PBE gives BaSrTi2O6 (barium strontium titanium oxide) in Fm-3m, no. 225 (remark: doubtful: it includes the strain energy of another functional's geometry) an energy of mixing ΔE_mix (reference states: SrTiO3 and BaTiO3, both in space group I4/mcm) of 6.542 meV per atom.
PBE+D3(BJ) gives Te_Br (next to 2 Hg) in CdHgBr4 (cadmium mercury bromide) in P-4m2, no. 115 ((001)-oriented, in-plane biaxial strain of +0.75%, 1 of 16 sites doped) a substitution energy of 1.65 eV.